AlB2-type NbB₂, +2% uniaxial strain along [0001]
functional: DFT (PBEsol)
lowest zone-center optical phonon frequency (negative if imaginary): 419.8 cm⁻¹

alpha-NaS, at 0.5 GPa
functional: DFT (PBE)
remark: doubtful
lowest zone-center optical phonon frequency (negative if imaginary): 64.86 cm⁻¹

Pb₄S₃Se in Cmmm, +3% biaxial strain in the (001) plane
functional: PET-OMat-S (machine-learned potential)
lowest zone-center optical phonon frequency (negative if imaginary): -67.65 cm⁻¹

AlNbCSi in R3m
functional: SevenNet-l3i5 (machine-learned potential)
remark: doubtful: it relaxed to a cell whose proportions differ from the given one's by over 8%
lowest zone-center optical phonon frequency (negative if imaginary): 146.6 cm⁻¹

TiSiO₄ in Cmmm
functional: r2SCAN+D3(BJ)
lowest zone-center optical phonon frequency (negative if imaginary): 131.9 cm⁻¹

rutile MgF2 in P42/mnm
functional: DFT (PBEsol)
lowest zone-center optical phonon frequency (negative if imaginary): 83.30 cm⁻¹
average electronic part of the relative permittivity: 1.999
long-wavelength index of refraction (isotropic average): 1.414
signed birefringence (nε − nω): 0.011
expt.: electronic permittivity 1.9 (rutile), refractive index 1.38 (approximate), size of the birefringence 0.012 (single crystal, green light, optically positive)

Ga₂AlP₃ in P3m1, +2.4% biaxial strain in the (0001) plane, other dimensions held
functional: MACE-MPA-0+D3(BJ) (machine-learned potential)
lowest zone-center optical phonon frequency (negative if imaginary): 50.43 cm⁻¹

orthorhombic LiMgN
functional: PBE+D3(BJ)
remark: doubtful
lowest zone-center optical phonon frequency (negative if imaginary): 157.2 cm⁻¹

Ga₂Al₂NSb₃ in P4̄m2
functional: MACE-MPA-0 (machine-learned potential)
remark: doubtful: it relaxed to a cell whose proportions differ from the given one's by over 8%
lowest zone-center optical phonon frequency (negative if imaginary): 45.69 cm⁻¹

wurtzite AlSb, -4.5% biaxial strain in the (0001) plane
functional: DFT (PBEsol)
lowest zone-center optical phonon frequency (negative if imaginary): 39.90 cm⁻¹

Pt5InSi in P4/mmm
functional: DFT (PBE)
lowest zone-center optical phonon frequency (negative if imaginary): 60.58 cm⁻¹

BaNbO3 in Pm-3m, at 20 GPa
functional: DFT (PBEsol)
lowest zone-center optical phonon frequency (negative if imaginary): 160.3 cm⁻¹